formula  system  method  remark  isotropic component of the tin-119 hyperfine tensor [MHz]  anisotropic ¹¹⁹Sn hyperfine coupling constant b (A∥ = a + 2b) [MHz]
rutile SnO2  niobium-zinc pair (Nb_{Sn}–Zn_{Sn}), charge +1, spin 1, about C1 symmetry, nucleus: Sn with 6 O at 2.01 to 2.17 Å, 2.17 Å from the atom with the most spin, mean of 2 alike  HSE  the isotropic part lacks core polarization  69.1  2.93